Computed values

compound; space group; system; theory; result
LiAlS2; R-3m; -; AM05; "lowest optical phonon at the zone centre (negative if imaginary) -151.7 cm⁻¹; mean electronic relative permittivity 4.989; long-wavelength refractive index (mean over directions) 2.234; birefringence (extraordinary less ordinary index) -0.330"
YGaO3; R32; -; r2SCAN; "lowest optical phonon at the zone centre (negative if imaginary) 129.6 cm⁻¹; mean lattice thermal conductivity at 300 K 3.232 W/(m K); lattice thermal conductivity across the c axis at 300 K 3.571 W/(m K); lattice thermal conductivity along the c axis at 300 K 2.555 W/(m K); mean lattice thermal conductivity at 300 K with a single isotope of each element 3.234 W/(m K)"
CsAgO2; C2/c; -; r2SCAN; lowest optical phonon at the zone centre (negative if imaginary) 47.81 cm⁻¹
OsNaCsO₄; No. 82; using the RbNaOsO₄ cell parameters; PBEsol; lowest optical phonon at the zone centre (negative if imaginary) 76.01 cm⁻¹
HgAg₂Cl₂Br₂; No. 5; -; r2SCAN; "lowest optical phonon at the zone centre (negative if imaginary) 14.48 cm⁻¹; mean electronic relative permittivity 3.892; long-wavelength refractive index (mean over directions) 1.973"
In₂Cu₂MgS₅; No. 8; +3% (010) biaxial strain; PBEsol; lowest optical phonon at the zone centre (negative if imaginary) 48.87 cm⁻¹
Zn₄S₃Te; No. 160; uniaxial strain ∥ [0001]: -4.5%; PET-OMAD-S (machine-learned potential); lowest optical phonon at the zone centre (negative if imaginary) 34.38 cm⁻¹
Al₂Ga₃TlSb₆; No. 156; -; PBEsol; lowest optical phonon at the zone centre (negative if imaginary) 21.28 cm⁻¹
rock-salt BaTe; Fm-3m; -1.5% biaxial strain in the (001) plane; r2SCAN; "lowest optical phonon at the zone centre (negative if imaginary) 88.50 cm⁻¹; mean lattice thermal conductivity at 300 K 9.708 W/(m K); lattice thermal conductivity across the c axis at 300 K 10.54 W/(m K); lattice thermal conductivity along the c axis at 300 K 8.034 W/(m K); mean lattice thermal conductivity at 300 K with a single isotope of each element 10.04 W/(m K)"
Cu₂Hf; No. 191; +0.75% (0001) biaxial strain; HSEsol; lowest optical phonon at the zone centre (negative if imaginary) 114.9 cm⁻¹
RaAlInTe4; I222; -; PBEsol; lowest optical phonon at the zone centre (negative if imaginary) 21.30 cm⁻¹
PtSrSeO₆; No. 149; -; r2SCAN+D3(BJ)-ATM; "lowest optical phonon at the zone centre (negative if imaginary) 127.8 cm⁻¹; mean electronic relative permittivity 4.305; long-wavelength refractive index (mean over directions) 2.075; birefringence (extraordinary less ordinary index) -0.452"
Ag2InGaTe4; I-4; at 2 GPa; HSE06; lowest optical phonon at the zone centre (negative if imaginary) 27.40 cm⁻¹
MnP-type WP; No. 62; +1% (010) biaxial strain; HSE06; lowest optical phonon at the zone centre (negative if imaginary) 122.5 cm⁻¹
LaSc2S3; P-3m1; -; PBEsol; "lowest optical phonon at the zone centre (negative if imaginary) 117.6 cm⁻¹; resistivity from phonons at 300 K (in the basal plane) 22.76 μΩ cm; resistivity from phonons at 300 K (along c) 20.69 μΩ cm; electron-phonon coupling constant λ 0.473; electrons' mean free path at 300 K 5.379 nm"
C₂INO; No. 2; external pressure of 4 GPa; r2SCAN+D3(BJ); lowest optical phonon at the zone centre (negative if imaginary) 48.48 cm⁻¹
CdIn2SiO6; R3; -; PBEsol; "lowest optical phonon at the zone centre (negative if imaginary) 97.91 cm⁻¹; mean electronic relative permittivity 4.734; long-wavelength refractive index (mean over directions) 2.176; birefringence (extraordinary less ordinary index) -0.061"
Zn₄SSe₂Te; No. 115; -; PBEsol; lowest optical phonon at the zone centre (negative if imaginary) 54.55 cm⁻¹
Cu₃MgPd₂; No. 123; -; PBEsol; lowest optical phonon at the zone centre (negative if imaginary) 100.1 cm⁻¹
PbPt₂Sc; No. 225; -; LDA; lowest optical phonon at the zone centre (negative if imaginary) 52.33 cm⁻¹
SnZnRb₂Te₄; No. 121; -; LDA; lowest optical phonon at the zone centre (negative if imaginary) 43.78 cm⁻¹
In4P3As; P-43m; -; r2SCAN; "lowest optical phonon at the zone centre (negative if imaginary) 62.74 cm⁻¹; mean lattice thermal conductivity at 300 K 44.74 W/(m K); mean lattice thermal conductivity at 300 K with a single isotope of each element 44.96 W/(m K)"
HfTiC2; Pmmn; -; HSE06; lowest optical phonon at the zone centre (negative if imaginary) 147.8 cm⁻¹
Al₆WTaTi₄; No. 12; -; PBEsol; lowest optical phonon at the zone centre (negative if imaginary) 64.48 cm⁻¹